Calculated properties

B2GP-PLYP-D3(BJ)//ωB97X-D3(BJ) gives the gas-phase ion-pair formation e⁻ + Fe(O2CH)2 → Fe(O2CH)⁺ + O2CH⁻ + e⁻ (remark: not checked against measurements) a 0 K thermochemical threshold energy of 8.91 eV.
DFT-PBEsol predicts that the band of the Si-C stretch of CH3 bonded to Si (mixed with the rock of CH3 bonded to Si; 2 modes per cell) at the reacting site after the step O-H* + SiMe2(NMe2)2 → O-SiMe2(NMe2)* + HNMe2 on hydroxylated m-HfO2(-111) surface (OH coverage: 2.3 nm⁻² terminal, 2.3 nm⁻² bridging) (1.3 nm² per periodic cell) (remark: such values missed their lab check in r2SCAN+rVV10; the product may have lower forms) has an intensity-weighted ⟨ν̃_harm⟩ of 665 1/cm.
optB88-vdW//rev-vdW-DF2 gives O2 adsorbed on Ir(111) precovered with 1.9 (EtCp) per nm² (1.61 nm² cell) (remark: the same calculation in rev-vdW-DF2 missed its lab check on clean surfaces) an energy of adsorption (negative = exothermic) of -1.72 eV.
r2SCAN+rVV10 predicts that MoO2Cl2 adsorbed on a full inhibitor layer of aniline (bound by aniline + OH* → C6H6N* + H2O; 3.9 per nm²), less one molecule per cell, on amorphous Ta2O5 with 4.7 OH per nm² (1.27 nm² cell) (remark: not checked against measurements; one patch of a glass that a learned potential made; the slab has a lower form) has a non-dissociative adsorption energy (negative if bound) of -0.65 eV.
r2SCAN-D4//ωB97X-D3(BJ) predicts that the gas-phase dissociative electron attachment e⁻ + Ge2 → Ge⁻ + Ge (parent molecule: digermanium) (remark: not checked against measurements; an atom's spin-orbit lowering may be too small) has a 0 K thermochemical threshold energy of 1.52 eV.
a collision-limit estimate on r2SCAN-D4//PBE0-D3(BJ) gives the gas-phase reaction Hf(CF3)(OMe)3 → Hf(OMe)3 + CF3 (remark: not checked against measurements) a log₁₀ of the upper-bound high-pressure-limit rate coefficient in s⁻¹ at 200 °C of -13.2, a log₁₀ of the upper-bound high-pressure-limit rate coefficient in s⁻¹ at 300 °C of -7.2 and a log₁₀ of the upper-bound high-pressure-limit rate coefficient in s⁻¹ at 400 °C of -3.0.
optB88-vdW//rev-vdW-DF2 predicts that Mo(321) with adsorbed MoO2I (remark: the same calculation in rev-vdW-DF2 missed its lab check on binding energies; some starts fell apart, so it may be short-lived) has a Gibbs adsorption energy within the harmonic approximation at 200 °C and 10 Pa of -5.26 eV, a Gibbs adsorption energy within the harmonic approximation at 300 °C and 10 Pa of -4.96 eV and a Gibbs adsorption energy within the harmonic approximation at 400 °C and 10 Pa of -4.65 eV.
DFT-r2SCAN predicts that a Ga_i center in GaN (total spin moment of 0 μB in the +3 charge state and 1 μB in the +2 charge state) (remark: this method missed its lab check) has an ε(2+/3+) − Ev of 1.35 eV and an Ec − ε(2+/3+) of 1.01 eV.